formula	case	theory	remark	Ead (negative values indicate attraction to the surface) [eV]
HCOOH on an amorphous SiO2 surface with an Si-CH3 density of 4.1 nm⁻²	associative (non-dissociative) adsorption at 0.69 nm⁻²	RPBE-D3//r2SCAN+rVV10	not checked against measurements; one small patch, and a learned potential made the glass; at best metastable, as a reacted form is lower in r2SCAN+rVV10	-0.44